DFT results

1. bare Mo(110), reaction triazole → C2H2N3* + H* (by C-H scission; triazole = 1,2,4-triazole), 1.12 nm² cell: r2SCAN+rVV10 C–H separation at the saddle point for the bond that breaks 1.32 Å, lower limit on the imaginary-mode wavenumber at the TS 165 cm-1
2. pristine Cu(111), reaction SiMe3(NEt2) → C7H18NSi* + H* (by C-H scission; SiMe3(NEt2) = (diethylamino)trimethylsilane), 0.88 nm² supercell: r2SCAN+rVV10 C–H separation at the saddle point for the bond that breaks 1.83 Å, lower limit on the imaginary-mode wavenumber at the TS 409 cm-1, ZPE correction to ETS (reference: separated reactants) -0.20 eV